{"compound": "monoclinic HfO2", "space_group": "P21/c", "system": "Se on O's site, on the O site with 3 Hf neighbours at a mean 2.08 Å, net spin 0 μB at charge +2 and 1 μB at charge +1", "method": "HSE06", "remark": "it has rearranged away from the named sites; one charge is never the lowest (negative U); such energies were too low in their lab check", "vertical emission energy for radiative capture of an electron by the defect in charge state +2 [eV]": 1.05, "vertical absorption energy for exciting an electron from the defect at charge +1 to the conduction band [eV]": 5.09}